Simulation summary

| crystal | system | functional | remark | zero-point correction to the adsorption energy of the unreacted molecule [eV] |
|---|---|---|---|---|
| hydroxylated α-cristobalite SiO2(101) (single silanols, 4.9 OH/nm²) | reaction O-InEt2* + NH3 → O-InEt(NH2)* + C2H6 (co-reactant's ligand exchange; following O-H* + InEt3 → O-InEt2* + C2H6; the grafted In is bonded to one O and one OH of the surface), 1.63 nm² cell | r²SCAN+rVV10 | includes a rearrangement of the surface | 0.11 |
| β-Si3N4(0001) with respective NH2 and NH surface densities of 6.0 and 6.0 nm⁻² | reaction Al-N-H* + TaCl5 → Al-N-TaCl4* + HCl (next cycle's ligand exchange; following N-H* + AlMe3 → N-AlMe2* + CH4 and then N-AlMe2* + NH3 → N-AlMe(NH2)* + CH4 and then N-AlMe(NH2)* + NH3 → N-Al(NH2)2* + CH4; the grafted Al is bonded to one N and two NH2 of the surface), 1.50 nm² cell | r²SCAN+rVV10 | includes a rearrangement of the surface; other bonds change too | 0.11 |